Simulation summary

We ran r2SCAN+rVV10 with HSE06 band edges on a Te-for-Se substitution (TeSe) in monoclinic arsenic triselenide (C2/m) (Wyckoff position 4i, 3-fold coordinated by As at 2.62 Å on average, Δμi = 0 for all elements (elemental references)) (remark: a lower state may be missing; not checked against measurements) and found that its formation energy with Fermi level in mid gap is 0.17 eV and its most stable charge with Fermi level in mid gap is 0.00 e.